We ran r2SCAN + transition-state theory with r2SCAN vibrations on WSi₂ (I4/mmm, #139) (W-rich by 0.2 at.%) (remark: this method missed its lab check on diffusion in compounds; a lower path may exist; uses lower magnetic states in which it wasn't relaxed; may not be converged with the cell's size) and found that its local Arrhenius slope −kB ∂ln D/∂(1/T) at 300 °C for net-transport, non-tracer D of W along c is 3.47 eV, its log₁₀ of the c-axis W diffusivity for net mass transport (not the tracer diffusivity) in cm²/s at 100 °C is -50.6, its log₁₀ of the c-axis W diffusivity for net mass transport (not the tracer diffusivity) in cm²/s at 300 °C is -34.3, its log₁₀ of the c-axis W diffusivity for net mass transport (not the tracer diffusivity) in cm²/s at 400 °C is -29.8, its D0 of W for net transport (not tracer), ∥ c is 0.0002 cm²/s and its Va of D_W parallel to the c-axis (net-transport diffusivity, not tracer) is 0.34 atomic volumes.